Simulation summary

| formula | case | method | surface energy of the lowest termination of (111) at the As-rich limit [J/m²] |
|---|---|---|---|
| NaCl-type thorium monoarsenide | face: (1 1 1), rich: As | DFT (r2SCAN) | 1.33 |